Simulation summary

| compound | space group | method | bulk modulus B [GPa] |
|---|---|---|---|
| HfN4V3 | Pmm2 | PBEsol | 320 |
| Se6Ti2Zr | P-3m1 | HSE06+D3(BJ) | 44 |